Calculated properties

crystal & case & theory & remark & result \\
\hline
a 5-layer stack of H-MoTe2 in AbA CaC AbA BcB CaC stacking & sites lettered from the bottom, anions in capitals & HSE06-D3(BJ) on r²SCAN+rVV10 geometries & not checked against measurements & dipole potential step (upper vacuum relative to lower vacuum) -108.1 mV; 2D polarization Pz (+z upward, normal to the layers) -0.957 pC/m \\
bilayer of H-MoSTe (S-Mo-Te from the bottom) in AbA BaB stacking & site letters run upward through the stack, cations lowercase and anions uppercase & HSE06-D3(BJ) on r²SCAN+rVV10 geometries & not checked against measurements; rough, as the gap is nearly or fully closed & dipole potential step (upper vacuum relative to lower vacuum) 2996.9 mV \\